DFT results

| Crystal | Symmetry | Case | Theory | Result |
|---|---|---|---|---|
| Cu₂NiO₂ | C2/c | magnetic configuration: parallel | DFT-PBEsol | length of lattice vector a 7.320 Å; cell parameter along the b axis 8.233 Å; lattice constant c 5.137 Å; mass per unit volume 6.038 g cm⁻³; average nearest-neighbour interatomic distance 1.849 Å |
| Cu2SnO4 | C2/m | - | DFT-HSE06 | net spin moment 0.29 μB per atom |
| Mg₂Y₃Sn | P3̄m1 | lattice fixed to that of Mg₂Y₃Al | DFT-PBEsol | stiffness matrix element C33 135.1 GPa; stiffness matrix element C44 27.37 GPa; Poisson's ratio (Hill) 0.284; longitudinal sound speed in the polycrystalline material 4.582 km s⁻¹; transverse elastic wave velocity in the polycrystal 2.518 km s⁻¹; elastic-constant Debye temperature TD 285.8 K |
| In₂Ga₂P₃As | Pm | biaxial ε∥ = +1.5%, (001) plane | r2SCAN+rVV10 | directional harmonic mean hole mass ⟨1/mh*⟩⁻¹ 0.165 m_0; elastic strain energy 4.889 meV per atom; average in-plane stress (σxx + σyy)/2 (tensile > 0) 2.214 GPa |
| Be4ZnSe5 | I-4m2 | - | mBEEF | effective mass of electrons 0.42 m_0 |
| Cd2PbSiSb4 | I-42m | - | PET-OMat-S (machine-learned potential) | heat of formation 0.09 eV per atom |
| BaMg₂LaFe | P4/mmm | Pmmm ordering | PET-OMat-S (machine-learned potential) | average volume per atom 28.8 Å³/atom |
| BaLaTi₂N₅ | P4/mmm | +1.5% uniaxial deformation along [001] | DFT (LDA) | D(E) averaged from about 0.2 eV below to about 0.2 eV above EF 0.605 states/eV per atom |